{"compound": "wurtzite boron nitride", "system": "neutral O_i defect, 36-atom cell, B-rich", "method": "SevenNet-0+D3(BJ) (machine-learned potential)", "ΔEf [eV]": 4.69}
{"compound": "Ti2CN", "space_group": "P4/mmm", "system": "neutral Ti vacancy (next to 4 C and 2 N), 32-atom cell, from the pure elements", "method": "PBEsol", "ΔEf [eV]": 6.78}
{"compound": "ZrTa5C6", "space_group": "P-3m1, trigonal", "system": "neutral v_Ta defect (site 2 of 3), 36-atom cell, from the pure elements", "method": "PBE", "remark": "doubtful", "ΔEf [eV]": 4.13}
{"compound": "ScZnInO4", "space_group": "R3m, rhombohedral", "system": "neutral Zn_i defect, 28-atom cell, from the pure elements", "method": "PBEsol", "ΔEf [eV]": 3.27}